When a surface Ru atom (bonded to 9 Ru, and to N of the adsorbate; 1.1 Å below the adsorbate-free surface's top heavy atom) beside the adsorbed product of the step SiMe3(NMe2) → SiMe3* + NMe2* on O-precovered Ru(0001) (0.25 ML, hcp sites, 2×2) (θ = 0.99 nm⁻²) is calculated with RPBE ΔSCF on r²SCAN+rVV10 geometries (remark: its lab check passed, but had no case like this; the product may have lower forms), the Ru 3d5/2 binding energy (referenced to the Fermi level, calibrated to one measured line) is 279.91 eV and the ΔE$_{B}$(Ru 3d5/2) relative to the substrate line is -0.09 eV.

We ran RPBE//r²SCAN+rVV10 on the reaction O-H* + AlMe3 → O-AlMe2* + CH4 (first ligand exchange) on hydroxyl-terminated α-Al$_{2}$O$_{3}$(0001), 15.3 bridging OH per nm² (A = 1.37 nm² per surface cell) (remark: r2SCAN+rVV10 missed its lab check on barriers) and found that its E$_{a}$ (relative to the adsorbed state) is 1.06 eV, its ΔE$_{TS}$ with reactants at infinite separation as reference is 0.67 eV and its ΔE‡_rev (adsorbed products) is 2.14 eV.